First-principles data

thermal ALD cycle IrH(PF3)4/purge/O2/purge/CH3OH/purge for Ir growth on Ir(111), doses: 10 Pa for 2 s then 100 Pa for 10 s then 100 Pa for 10 s, with 5 s purges
functional: a mean-field microkinetic model on rev-vdW-DF2 (worse than guessing on published processes)
remark: this model missed its lab check; no growth of Ir; that may be false, as this functional puts deposition too far uphill
net growth per cycle (GPC) of Ir at 100 °C: 0.00 atoms/nm²
net growth per cycle (GPC) of Ir at 200 °C: 0.00 atoms/nm²
net growth per cycle (GPC) of Ir at 300 °C: -0.014 atoms/nm²